Simulation summary

Crystal  System  Functional  Remark  Formation energy taking Ru(s), CH4(g), H2O(g) and H2(g) as the reference states [eV]
Ru(10-11) surface with adsorbed Ru(acac)2  acac: acetylacetonate  optB88-vdW//rev-vdW-DF2  the same calculation in rev-vdW-DF2 missed its lab check  7.51